When CuAu<sub>3</sub> in Pmmn, no. 59 is calculated with HSE12s, the density of states within about 0.4 eV of the Fermi energy is 0.231 states/eV per atom.
We ran DFT (r2SCAN) on Ag<sub>4</sub>SrGe<sub>2</sub> in Cmmm, no. 65 and found that its lattice parameter a is 4.443 Å, its b lattice parameter is 14.42 Å, its unit-cell edge length c is 4.451 Å, its mass density is 7.738 g/cm3, its ⟨d<sub>NN</sub>⟩ is 2.703 Å and its minimum nearest-neighbour distance is 2.485 Å.
When a S<sub>Te</sub> center (site 3 of 3) in CdPb<sub>5</sub>Se<sub>3</sub>Te<sub>3</sub> in P3m1, no. 156 (1 in every 12 substituted) is calculated with r2SCAN0, the computed largest energy gap near the Fermi level is 1.630 eV and the computed energy separation between the highest filled and lowest empty states is 1.630 eV.
When an Ir<sub>Co</sub> center (next to 8 Co) in GaCo<sub>3</sub> in Fm-3m, no. 225 (1 in every 24 substituted) is calculated with DFT (r2SCAN), the density of states within about 0.4 eV of the Fermi energy is 0.843 states/eV per atom, the spin polarization around the Fermi energy is -64.22 % and the largest local magnetic moment (spin contribution) is 2.057 μ_B.
We ran DFT (LDA) on the AlGa<sub>2</sub>InS<sub>6</sub> (001) surface in C2/c, no. 15 (12.4 Å thick film) and found that its computed band gap is 1.43 eV.
We ran HSE03 on the Ni<sub>2</sub>Ca (10-10) surface in P6<sub>3</sub>/mmc, no. 194 (4.3 Å thick film) and found that its magnetic moment per atom is 0.44 μB per atom.
When the Ti<sub>8</sub>C<sub>2</sub>N<sub>3</sub> (110) surface in C2/m, no. 12 (10.2 Å thick film) is calculated with hybrid DFT (HSE06), the computed band gap is 0.00 eV.
We ran MGGAC on the (001) face of yttrium lithium fluoride (LiYF<sub>4</sub>) in I4<sub>1</sub>/a, no. 88 (8.0 Å thick film) and found that its E<sub>vac</sub> − E<sub>CBM</sub> is 1.23 eV.
We ran DFT (LDA) on a neutral V<sub>Cu</sub> center in AlCuTi in I4mm, no. 107 (27-atom host supercell) and found that its density of states within about 0.4 eV of the Fermi energy is 0.780 states/eV per atom.
When Al<sub>3</sub>CuNb<sub>2</sub> in P6<sub>3</sub>/mmc, no. 194 is calculated with DFT (PBEsol), the volume is 14.9 Å³ per atom.
When a Cl<sub>S</sub> center in SnHgCu<sub>2</sub>S<sub>2</sub>Se<sub>2</sub> in C2, no. 5 (1 in every 8 substituted) is calculated with r2SCAN+D3(BJ), the substitution energy is 0.33 eV.
We ran hybrid DFT (HSE06) on P substituting for N (site 4 of 6) in Sc2In3AlN6 in Pmm2 (1 in 12) and found that its substitution energy is 2.71 eV.
We ran DFT (PBEsol) on a Sr<sub>Ca</sub> center (20-fold site) in Au<sub>7</sub>Pd<sub>2</sub>Ca<sub>3</sub> in C2/m, no. 12 (1 in every 9 substituted) and found that its density of states within about 0.4 eV of the Fermi energy is 0.377 states/eV per atom.
When the GaIn<sub>4</sub>As<sub>3</sub>Sb<sub>2</sub> (11-20) surface in R3m, no. 160 (6.6 Å thick film) is calculated with DFT (PBEsol), the computed band gap is 0.25 eV.
When Zn<sub>4</sub>Ag<sub>3</sub>Pt in P4/mmm, no. 123 is calculated with PET-OMat-S (machine-learned potential) (remark: doubtful: it relaxed to a cell whose proportions differ from the given one's by over 8%), the formation energy from the elements is -0.18 eV/atom.
We ran HSEsol on the Tl<sub>3</sub>Fr<sub>2</sub>I<sub>5</sub> (010) surface in C2/m, no. 12 (7.6 Å thick film) and found that its computed direct band gap is 3.314 eV.
When CoAs<sub>2</sub>O<sub>6</sub> in P-31m, no. 162 is calculated with DFT (LDA) (remark: not the ground state), the magnetic moment per atom is 0.33 μB per atom.
We ran DFT (r2SCAN) on a Mg<sub>Co</sub> center in Heusler GaMnCo<sub>2</sub> (1 in every 16 substituted) and found that its density of states within about 0.4 eV of the Fermi energy is 0.683 states/eV per atom, its spin polarization around the Fermi energy is 1.03 %, its total magnetization of the cell is 37.72 μ_B and its largest local magnetic moment (spin contribution) is 3.183 μ_B.
We ran DFT (PBEsol) on Ga<sub>5</sub>HfMg<sub>2</sub> in C2/m, no. 12 (remark: doubtful) and found that its density of states within about 0.4 eV of the Fermi energy is 0.371 states/eV per atom.
When Cr<sub>15</sub>Sb in Immm, no. 71 (dopants close together) is calculated with DFT (r2SCAN), the density of states within about 0.4 eV of the Fermi energy is 0.764 states/eV per atom and the energy change ΔE on forming the pair from isolated defects is 0.828 eV.
We ran rev-vdW-DF2 on a two-dimensional crystal of MoWS<sub>4</sub> in Pc, no. 7 (1 ML) and found that its hole effective mass (harmonic mean over directions) is 0.511 m_0.
We ran r2SCAN+D3(BJ) on a neutral S vacancy (site 4 of 4) in ZrNb2MoS8 in Imm2 (24-atom cell) and found that its density of states within about 0.4 eV of the Fermi energy is 0.554 states/eV per atom.
When the (100) surface of Ti2IrGe2 in P4/mnc (6.4 Å film) is calculated with HSE03 (remark: doubtful: it includes the strain energy of another functional's geometry), the surface energy σ is 1.57 J m-2.
We ran DFT (PBEsol) on the MnSr<sub>2</sub>O<sub>3</sub>F (100) surface in P4/nmm, no. 129 (9.5 Å thick film) (remark: not the ground state) and found that its magnetic moment per atom is 0.57 μB per atom.
When Cs2Tl3Cl5 in C2/m is calculated with SG4, the m<sub>e</sub>* is 0.84 m_0.
When RuCa<sub>4</sub>O<sub>6</sub> in R-3c, no. 167 is calculated with DFT (r2SCAN), the formation energy from the elements is -2.71 eV/atom.
When the (0001) surface of Ta2W3Mo2 in R-3m (12.9 Å film) is calculated with MS1 (remark: doubtful: it includes the strain energy of another functional's geometry), the surface energy σ is 4.11 J m-2.
We ran rev-vdW-DF2 on niobium gallium carbide MAX phase in P6<sub>3</sub>/mmc, no. 194 and found that its density of states within about 0.4 eV of the Fermi energy is 0.408 states/eV per atom.
We ran WC on a neutral Tl interstitial in TlNiGaF6 in P312 (27-atom cell) and found that its computed largest energy gap near the Fermi level is 1.301 eV and its computed energy separation between the highest filled and lowest empty states is 0.000 eV.
When a neutral V<sub>Sc</sub> center (site 1 of 4) in AlIn<sub>2</sub>Sc<sub>4</sub>N<sub>7</sub> in Cm, no. 8 (42-atom host supercell) is calculated with DFT (r2SCAN), the average outward movement of the atoms coordinating the defect site is 0.143 Å and the maximum change in position of a host atom is 0.215 Å.
When LaFeAl11 in P-1 is calculated with DFT (PBEsol), the density of states within about 0.4 eV of the Fermi energy is 0.468 states/eV per atom.
When a neutral K<sub>i</sub> center in Tl<sub>13</sub>Na<sub>3</sub>K<sub>8</sub> in R-3m, no. 166 (vs. pure elements, 24 atoms/cell) is calculated with r2SCAN+SOC (remark: doubtful: it includes the strain energy of another functional's geometry), the formation enthalpy is 0.91 eV.